First-principles data

Q: What does transition-state theory on HSE06-D3(BJ)//r2SCAN+rVV10 give for TiI4 adsorbed on OH-terminated amorphous SiO2 (4.1 OH nm⁻²) (lateral cell area: 1.45 nm²) (remark: not checked against measurements; one patch of a glass that a learned potential made; the slab has a lower form)?
A: The Arrhenius activation energy of molecular desorption (250 °C) is 0.99 eV, the log10 of the rate constant of molecular desorption in s⁻¹ (150 °C) is 6.5, the log10 of the rate constant of molecular desorption in s⁻¹ (250 °C) is 8.8, the log10 of the rate constant of molecular desorption in s⁻¹ (350 °C) is 10.3 and the log10 of the rate constant of molecular desorption in s⁻¹ (450 °C) is 11.4.